Crystal, Space group, Functional, Ratio of the density of states at the Fermi level to its mean on the emptier side, Mean density of states on the emptier side [per eV per atom]
CoRuAs4, C2/m, DFT-r2SCAN, 0.13, 0.34
B2 ScRh, -, DFT-r2SCAN, 0.74, 0.37
BaCuAs, P-6m2, DFT-r2SCAN, 0.15, 0.38